Computed values

Compound & System & Method & Remark & Mean length of the S atom's bonds to the host (in the second atomic layer) [Å] & Mean length of the S atom's bonds to the host (in the fourth atomic layer) [Å] & Mean length of the S atom's bonds to the host (in the sixth atomic layer) [Å] \\
\hline
InN(0001)-(2×2)-In_ad, clean surface & neutral S atom on N's site, A = 1.30 nm² per surface cell & r2SCAN+rVV10 & the polar slab has an unscreened field & 2.65 & 2.52 & 2.49 \\